With HSE06 + spin-orbit coupling, we obtain for holes in ThRh2 (P63/mmc, No. 194) a 900 K Seebeck coefficient when doped to 1e+18 carriers per cubic centimeter of 12 uV/K, a 900 K Seebeck coefficient when doped to 1e+19 carriers per cubic centimeter of 12 uV/K, a 900 K Seebeck coefficient when doped to 1e+20 carriers per cubic centimeter of 15 uV/K and a 900 K Seebeck coefficient when doped to 1e+21 carriers per cubic centimeter of 30 uV/K.
With r2SCAN + spin-orbit coupling, we obtain for holes in YBiO4 (P21/c, No. 14) (remark: The undoped crystal's own electrons and holes change the coefficient by 10 μV/K or more up to 10¹⁸ per cm³ at 900 K, and the second set's often at heavier doping and lower temperature too. Those values hang on the gap, and on giving electrons and holes the same relaxation time. r2SCAN usually makes a gap too narrow. HSE06 gives these bands a gap of 2.29 eV; The holes are so heavy that they may hop rather than move in bands, which the calculation assumes) a 900 K Seebeck coefficient when doped to 1e+18 carriers per cubic centimeter of 796 uV/K, a 900 K Seebeck coefficient when doped to 1e+19 carriers per cubic centimeter of 646 uV/K, a 900 K Seebeck coefficient when doped to 1e+20 carriers per cubic centimeter of 448 uV/K and a 900 K Seebeck coefficient when doped to 1e+21 carriers per cubic centimeter of 252 uV/K.
With DFT (r2SCAN), we obtain for ErCuS2 (Pnma) a frequency of the highest polar LO mode of 372 cm^-1.
With r2SCAN + spin-orbit coupling, we obtain for electrons in ErPdP (Pnma, No. 62) (remark: The undoped crystal's own electrons and holes change the coefficient by 10 μV/K or more up to 10²⁰ per cm³ at 300 K, up to 10²⁰ at 600 K and up to 10²⁰ at 900 K, and the second set's often at heavier doping and lower temperature too. Those values hang on the overlap, and on giving electrons and holes the same relaxation time. r2SCAN can close a real gap. In the DFT code and without spin-orbit coupling, HSE06 gives these bands no gap) a max. power factor/τ (T = 300 K) of 17 ×10¹⁰ W/(m K² s), a max. power factor/τ (T = 600 K) of 39 ×10¹⁰ W/(m K² s) and a max. power factor/τ (T = 900 K) of 57 ×10¹⁰ W/(m K² s).